Calculated properties

compound; space group; system; functional; E_form [eV]
monoclinic Ru5Rh; C2/m, #12; neutral v_Ru (site 3 of 5), in the rhodium-rich limit, using a cell of 36 atoms; DFT (r2SCAN); 2.45